DFT results

Calculations on the etch step (*O)3SiCl + HF(g) + NH3(g) → (*O)2SiClF + *OH + NH3(g) (HF breaking the Si-O back bond, with NH3 as the proton's relay) on Cl/α-cristobalite SiO$_{2}$(101) at a coverage of 4.9 nm⁻² (1.63 nm² slab model) with HSE06-D3(BJ)//r²SCAN+rVV10 (remark: not checked against measurements) yield a total binding energy of the two coadsorbed reactants relative to the free molecules and surface (negative if bound) of -0.91 eV, an energy of the separated products relative to the separated reactants of 0.24 eV, an overall reaction energy at the best site identified (reactants and products both separated) of -0.22 eV and a ΔE (separated reactants → adsorbed products) of -0.38 eV. With rev-vdW-DF2//r²SCAN+rVV10, we obtain for the etch step (*N)2(*NH)SiF + HF(g) + NH3(g) → (*N)2SiF2···*NH2 + NH3(g) (HF adding across the Si-N back bond (to *NH), with NH3 as the proton's relay) on amorphous Si$_{3}$N$_{4}$ with surface concentrations [F] = 4.3 nm⁻² and [NH] = 4.3 nm⁻² (Si bound before reaction to one F (1.59 Å) and three N (1.69, 1.80 and 1.84 Å), 1.16 nm² in-plane cell) (remark: not checked against measurements; one patch of a glass that a learned potential made; one site of one small amorphous model; the surface is metastable, as it has a lower form) a total binding energy of the two coadsorbed reactants relative to the free molecules and surface (negative if bound) of -1.39 eV. Calculations on the etch step (*NH)2(*O)SiF + HF(g) + HF(g) → (*NH)(*O)SiF2 + *NH2 + HF(g) (HF breaking the Si-N back bond, with a second HF as the proton's relay) on non-crystalline Si$_{2}$N$_{2}$O with functional groups at areal densities of 1.7 nm⁻² (NH$_{2}$), 3.4 nm⁻² (OH) and 3.4 nm⁻² (NH) (initial-state bond distances at the Si site: 1.59 Å to F, 1.64 Å to O, 1.69 and 1.71 Å to N, with the 1.71 Å bond breaking, surface cell of 1.18 nm²) with HSE06-D3(BJ)//r²SCAN+rVV10 (remark: not checked against measurements; a proton is already shared or passed in the adsorbed state; one patch of a glass that a learned potential made; one site of one small amorphous model; the surface is metastable, as it has a lower form) yield a total binding energy of the two coadsorbed reactants relative to the free molecules and surface (negative if bound) of -1.59 eV.